We ran r2SCAN+rVV10 on the band of the Ga-O stretch of OH bonded to Ga (mixed with the motion of the slab's own bonds; 6 modes per cell) on (110) surface of GaAs with one OH group bonded to each outermost gallium and one hydrogen atom to each outermost arsenic (simulation cell of 1.4 nm²) and found that its intensity-weighted mean harmonic frequency is 632 cm⁻¹ and its harmonic wavenumber with deuterium substituted for hydrogen is 648 cm⁻¹.

When the Oᵢ-Oᵢ associate in α-quartz O₂Si (charge 0, C1 symmetry, local vibrational mode: the only one, mainly a stretch of O-O) is calculated with PBEsol at r2SCAN's lattice (remark: its lab check passed, but had no case like this), the ν_harm is 1551 cm⁻¹.